Simulation summary

Formula & Space group & Case & Functional & Remark & Surface energy σ [J/m2] & observed \\
\hline
tetragonal WSi2 & I4/mmm & (001) surface, 11.7 Å film & DFT-LDA & - & 2.85 & - \\
monoclinic Ba$_3$Cd$_2$As$_4$ & C2/m, no. 12 & (010)-oriented surface, 7.0 Å slab & DFT (PBE) & - & 0.62 & - \\
cubic NbC & - & (001)-oriented surface, 11.1 Å slab & PET-OMat-S (machine-learned potential) & - & 1.11 & NbC (Fm-3m): mean surface energy 2.35 J/m² \\
orthorhombic Co$_4$Cu & Immm, no. 71 & (001)-oriented surface, 18.2 Å slab & PET-OMat-S (machine-learned potential) & - & 2.53 & - \\
orthorhombic BaCl$_2$ & - & (010)-oriented surface, 4.7 Å slab & PBEsol+D3 & doubtful: it includes the strain energy of another functional's geometry & 0.34 & - \\
B2 CoFe & - & (110)-oriented surface, 4.0 Å slab & r2SCAN meta-GGA & doubtful: it includes the strain energy of another functional's geometry & 2.67 & - \\
orthorhombic In$_3$Ga$_2$As$_4$Sb & Imm2, no. 44 & (100)-oriented surface, 6.4 Å slab & DFT (PBE) & - & 0.50 & - \\
orthorhombic PtNiGeSi & Pmn2$_1$, no. 31 & (100)-oriented surface, 3.5 Å slab & DFT (PBE) & doubtful: it includes the strain energy of another functional's geometry & 1.18 & - \\